InAs (F-43m, #216), under a constant hydrostatic tension of 2 GPa, in tension along [100], other stresses relaxed, stress and strain counted from the hydrostatic state | DFT-r2SCAN | strain enthalpy (at 1% tensile strain): 0.5 meV/atom | strain enthalpy (at 2.5% tensile strain): 2.9 meV/atom | strain enthalpy (at 5% tensile strain): 12.0 meV/atom | strain enthalpy (at 7.5% tensile strain): 27.2 meV/atom | strain enthalpy (at 10% tensile strain): 48.8 meV/atom | strain enthalpy (at 12.5% tensile strain): 76.5 meV/atom
amorphous In-Ga oxide (In:Ga = 1:2), O atom (bonded to 3 Ga; 3.38 Å from the defect) at interstitial H (charge -1; as H on metal; nearest metals Ga at 1.6 Å, Ga at 1.8 Å, Ga at 2.9 Å, Ga at 3.1 Å and In at 3.2 Å) | HSE06 on r2SCAN geometries (remark: such values missed their lab check; a learned potential made the glass; usually not the lowest form at this charge; includes a lasting rearrangement of the glass) | quadrupole coupling C_Q of ¹⁷O: 6.37 MHz
single Ag adatom at a close-packed step of fcc Co(100) | transition-state theory on RPBE (remark: the same calculation in r2SCAN+rVV10 missed its lab check on barriers) | rate per path of hopping on the terrace (25 °C): 8.9e+07 s⁻¹ | rate per path of hopping on the terrace (100 °C): 6.4e+08 s⁻¹ | rate per path of hopping on the terrace (250 °C): 6.1e+09 s⁻¹ | rate per path of hopping on the terrace (400 °C): 2.1e+10 s⁻¹
amorphous In-Zn oxide (In:Zn = 1:1), O atom (bonded to 3 In and 1 Zn; 2.84 Å from the defect) at interstitial H (charge -1; as H on metal; nearest metals Zn at 1.6 Å, Zn at 1.6 Å, In at 2.9 Å, In at 2.9 Å and In at 3.2 Å) | HSE06 on r2SCAN geometries (remark: such values missed their lab check; a learned potential made the glass; usually not the lowest form at this charge; includes a lasting rearrangement of the glass) | quadrupole coupling C_Q of ¹⁷O: -3.62 MHz
Si(100)-(2×1), with one F on each dimer atom, etch step (*Si)2(*SiF)SiF → the surface without it + SiF2(g) (SiF2 leaving, with its neighbour's F; biaxially strained by -2%), 1.14 nm² cell | rev-vdW-DF2//r2SCAN+rVV10 (remark: r2SCAN+rVV10 missed its lab check on barriers; for the first to leave a perfect terrace; the products lie above the transition state; the saddle covers only part of the step) | activation barrier: 1.88 eV | overall barrier (largest rise from any state to a later one, desorption included): 3.74 eV
ferroelectric orthorhombic HfO$_{2}$, H$_{\mathrm{i}}$-La$_{\mathrm{Hf}}$ pair, charge -1, spin 1/2, about C1 symmetry, nucleus: Hf with 7 O at 2.00 to 2.29 Å and 1 H at 2.21 Å, 2.21 Å from the atom with the most spin | DD-PBE0 on HSE06 geometries (remark: this charge is never the stable one; the electron may be partly the host's own) | net spin on the atom (in its Voronoi cell): 0.045 electrons
(CH3)2NNH2* dissociation to CH3N(CH2)NH2* + H* on Br/Mo(110) with 5.3 Br atoms/nm², 1.12 nm² cell | harmonic transition-state theory on RPBE//rev-vdW-DF2 (remark: may be too fast, as any rise to the separated fragments isn't counted; the reactant is unbound in this method, so this means little) | log10 of the forward rate constant in s⁻¹ (200 °C): 7.1 | log10 of the forward rate constant in s⁻¹ (300 °C): 8.1 | log10 of the forward rate constant in s⁻¹ (400 °C): 8.8
diamond-cubic Ge (Fd-3m, #227), P$_{\mathrm{Ge}}$-Al$_{\mathrm{Ge}}$ pair, in its lowest form at each charge | DD-r2SCAN | lowest principal value of the elastic dipole (positive if it expands the crystal) (charge 0): -1.4 eV | middle principal value of the elastic dipole (positive if it expands the crystal) (charge 0): -1.1 eV | highest principal value of the elastic dipole (positive if it expands the crystal) (charge 0): -1.1 eV
Mg3CdTe4 (P-43m), Ni on Mg's site, an ordered alloy | DFT-HSE06 | distance from the Ni atom to its nearest neighbour, Te (charge 0): 2.63 Å | displacement of the Ni atom from the lattice site (charge 0): 0.14 Å | distance from the Ni atom to its nearest neighbour, Te (charge -1): 2.62 Å | displacement of the Ni atom from the lattice site (charge -1): 0.02 Å
monoclinic Ga$_{2}$O$_{3}$, Ir$_{\mathrm{Ga}}$, charge +2, spin 1, on the Ga site with 6 O at a mean 2.00 Å, about Cs symmetry, nucleus: Ga with 6 O at 1.90 to 2.21 Å, 3.17 Å from the atom with the most spin, mean of 2 alike | r2SCAN on HSE06 geometries | quadrupole coupling eQVzz/h of ⁶⁹Ga: 13.6 MHz | net spin on the atom (in its Voronoi cell): 0.006 electrons
hydroxylated (0001) slab of hexagonal La$_{2}$O$_{3}$ (OH coverage: 10.0 nm⁻²), O atom (in C2H3O2; bonded to C, and to La of the surface; accepting an H bond from O) of the adsorbed product of the step OH* + AcOH → OAc* + H2O, coverage 0.83 per nm² | PBEsol ΔSCF on r2SCAN+rVV10 geometries (remark: not checked against measurements; one of several forms of this termination; the surface is metastable, as it has a lower form; the product may have lower forms; a little less sure, as it converged slowly) | core-level O 1s binding-energy shift (relative to O bonded to C in gaseous AcOH): -2.51 eV
MoF$_{6}$(a) → MoF$_{5}$(a) + F(a) on Si-terminated Mo$_{3}$Si(110) predosed to a coverage of 17.7 Mo atoms/nm², 1.35 nm² cell | rev-vdW-DF2 (remark: this method missed its lab check on clean surfaces' barriers; it may split as it lands; no saddle, as the path falls straight to the products) | energy of the proposed path's top above the adsorbed reactant: 0.02 eV
a-InGaO (In:Ga = 1:1), O atom (bonded to 1 In and 2 Ga at 1.87 to 2.18 Å), defect-free, quenched sample 7 | DFT-r2SCAN (remark: such values missed their lab check; a learned potential made the glass; the sign means little, as η is near 1) | quadrupole coupling C_Q of ¹⁷O: -4.47 MHz | field-gradient asymmetry η: 0.98
Nb$_{5}$B$_{6}$ (Cmmm, #65), with the a axis shorter than b | r2SCAN + spin-orbit coupling (remark: not checked against measurements) | electron-phonon coupling constant λ: 0.332 | transport electron-phonon coupling constant λ_tr (along a): 0.328 | transport electron-phonon coupling constant λ_tr (along b): 0.342 | transport electron-phonon coupling constant λ_tr (along c): 0.344 | logarithmic average phonon energy ω_log: 36.0 meV
InGaZnO$_{4}$, O PKA, layered, Ga/Zn-ordered structure, axes b < a < c, bonded to 1 Ga and 3 In, 182-atom cell at 0 K, kicked about 3° off [-100], 28° from pointing at a bonded neighbour, on a line that passes 1.1 Å from the In atom 2.0 Å ahead, one trajectory after a recoil of 22.6 eV | HSE06 on r2SCAN geometries (remark: not checked against measurements; may depend on the k-points and the cell's size) | energy stored in the relaxed damage: 5.92 eV
a-InGaO (In:Ga = 1:5), O atom (bonded to 1 In and 2 Ga; 3.66 Å from the defect) at an O vacancy (charge 0; the missing O was bonded to 1 In and 2 Ga; nearest metals Ga at 1.6 Å, Ga at 2.1 Å, In at 2.2 Å, Ga at 3.0 Å and Ga at 3.3 Å) | DFT-r2SCAN (remark: such values missed their lab check; a learned potential made the glass) | quadrupole coupling C_Q of ¹⁷O: 5.29 MHz | field-gradient asymmetry η: 0.14